Calculations on C46H54Si2 [P-1] with rVV10 (remark: doubtful) yield a harmonic mean of the directional hole effective masses of 2.348 m0. With LC-ωPBE, we obtain for HgZn2Cd2STe4 [P1] (P1 chemical order, 50% hetero-pairs) a calculated energy gap of 5.90 eV. With r2SCAN, we obtain for NiFe3O6 [Cmmm] (uniaxial strain ε = -1.5% along [001]) a calculated energy gap of 0.00 eV. With PBEsol, we obtain for TaW3 [Immm] (under biaxial strain of -1.5% in the (100) plane) a volume of 15.8 Å3/atom. With HSE06, we obtain for BaSr2S3 [Immm] a volume of 29.3 Å3/atom. Calculations on SnSi3 [P3m1] with GFN1-xTB (tight binding) yield a volume of 24.2 Å3/atom. Calculations on Mn2CoAl [F-43m] (under biaxial strain of +1.5% in the (110) plane) with PBEsol (remark: doubtful) yield a volume of 11.5 Å3/atom. With optB86b-vdW, we obtain for TaCo4Al5 [P4/mmm] a near-Fermi-level density of states (DOS, window half-width ≈ 0.2 eV) of 0.486 states/eV per atom.